DFT results

- SnRu2Y2 [Immm, #71], 99Ru Mössbauer spectrum: r²SCAN isomer shift against Ru metal (Ru) 0.04 mm/s, quadrupole coupling (Ru) 0.10 mm/s, field gradient Vzz (Ru) 1.35 ×10²¹ V/m², field gradient's asymmetry (Ru) 0.63
- RuYB4 [Pbam, #55], 99Ru Mössbauer spectrum: r²SCAN isomer shift against Ru metal (Ru) -0.24 mm/s, quadrupole coupling (Ru) 0.41 mm/s, field gradient Vzz (Ru) 5.27 ×10²¹ V/m², field gradient's asymmetry (Ru) 0.46
- Cr2RuPt9 [P4/mmm], 99Ru Mössbauer spectrum: r²SCAN isomer shift against Ru metal (Ru) -0.44 mm/s
- RuNaK2F6 [P2_1/c, #14], 99Ru Mössbauer spectrum: r²SCAN isomer shift against Ru metal (Ru) -0.75 mm/s, quadrupole coupling (Ru) -1.82 mm/s, field gradient Vzz (Ru) -23.5 ×10²¹ V/m², field gradient's asymmetry (Ru) 0.01
- Zn2RuLa6 [Amm2, #38], 99Ru Mössbauer spectrum: r²SCAN isomer shift against Ru metal (Ru) 0.13 mm/s, quadrupole coupling (Ru) -0.74 mm/s, field gradient Vzz (Ru) -9.54 ×10²¹ V/m², field gradient's asymmetry (Ru) 0.66
- Bi6IrRu [C2/m, #12], 99Ru Mössbauer spectrum: r2SCAN+rVV10 isomer shift against Ru metal (Ru) -0.59 mm/s, quadrupole coupling (Ru) 0.19 mm/s, field gradient Vzz (Ru) 2.41 ×10²¹ V/m², field gradient's asymmetry (Ru) 0.29
- RuBi4 [P4/nbm], 99Ru Mössbauer spectrum: r2SCAN+rVV10 isomer shift against Ru metal (Ru) -0.69 mm/s, quadrupole coupling (Ru) -0.23 mm/s, field gradient Vzz (Ru) -3.00 ×10²¹ V/m², field gradient's asymmetry (Ru) 0.00
- Ru2WV5 [I4/mmm, #139], 99Ru Mössbauer spectrum: r²SCAN isomer shift against Ru metal (Ru) 0.10 mm/s, quadrupole coupling (Ru) -0.31 mm/s, field gradient Vzz (Ru) -4.03 ×10²¹ V/m², field gradient's asymmetry (Ru) 0.00
- RuMg2Sc2 [I4/mmm, #139], 99Ru Mössbauer spectrum: r²SCAN isomer shift against Ru metal (Ru) 0.01 mm/s, quadrupole coupling (Ru) 0.48 mm/s, field gradient Vzz (Ru) 6.22 ×10²¹ V/m², field gradient's asymmetry (Ru) 0.00
- RuCuBa2O6 [I4/mmm, #139], 99Ru Mössbauer spectrum: r²SCAN isomer shift against Ru metal (Ru) 0.20 mm/s, quadrupole coupling (Ru) -0.46 mm/s, field gradient Vzz (Ru) -5.95 ×10²¹ V/m², field gradient's asymmetry (Ru) 0.00
- Ir4RuCr3 [Pmma, #51], 99Ru Mössbauer spectrum: r²SCAN isomer shift against Ru metal (Ru) -0.03 mm/s, quadrupole coupling (Ru) -0.26 mm/s, field gradient Vzz (Ru) -3.30 ×10²¹ V/m², field gradient's asymmetry (Ru) 0.15
- Na2RuTeO6 [R3], 99Ru Mössbauer spectrum: r²SCAN isomer shift against Ru metal (Ru) -0.25 mm/s, quadrupole coupling (Ru) -1.41 mm/s, field gradient Vzz (Ru) -18.2 ×10²¹ V/m², field gradient's asymmetry (Ru) 0.00